Na2LiRhH6 [P-3m1, No. 164] by RPA@PBEsol (remark: doubtful: it includes the strain energy of another functional's geometry) → E_f -0.36 eV per atom
yttrium bromide [P63/m, No. 176] by PBEsol+SOC → conduction-band effective mass 1.36 m_0
Fe2Co2Pt5Au3 [Cm, No. 8] by PBEsol → crystal density 17.29 g/cm3, mean nearest-neighbor separation 2.627 Å, unit-cell parameter a 7.703 Å, unit-cell parameter b 7.732 Å, lattice constant c 6.105 Å, β (conventional cell) 108.4 degrees
HgZn3STe3 [R3m, No. 160] by HSE06 → unit-cell parameter a 4.295 Å, lattice constant c 42.27 Å, crystal density 5.986 g/cm3, mean nearest-neighbor separation 2.572 Å